Formula; Method; Remark; Step-edge exchange rate per path for adatom descent at 25 °C [s⁻¹]; Step-edge exchange rate per path for adatom descent at 100 °C [s⁻¹]; Step-edge exchange rate per path for adatom descent at 250 °C [s⁻¹]; Step-edge exchange rate per path for adatom descent at 400 °C [s⁻¹]
single adatom of Sn at a step of type A (square microfacet) on Ru(0001); transition-state theory on r²SCAN+rVV10 with PBEsol's prefactor; "this method missed its lab check on barriers; the program warned about an electronic state; the slab's magnetism may be an artefact; the prefactor is assumed, and may be tenfold off"; 0.48; 150; 110000; 4.3e+06